| formula | case | functional | remark | core-level O 1s binding energy (from the vacuum level of the adsorbate-free surface, calibrated to one measured line) [eV] | core-level O 1s binding-energy shift (relative to the substrate's own line) [eV] |
|---|---|---|---|---|---|
| HfO2 (amorphous, 6.7 surface OH per nm²) | surface O atom (bonded to 2 Hf, and to Hf of the adsorbate; 0.8 Å below the adsorbate-free surface's top heavy atom) beside reacted Hf(NEtMe)4 (turned into C12H33HfN4 (with H from the slab, on O)), surface coverage 0.42 nm⁻² | PBEsol ΔSCF on r2SCAN+rVV10 geometries | its lab check passed, but had no case like this; one small patch, and a learned potential made the glass; other products may be lower | 534.57 | 0.05 |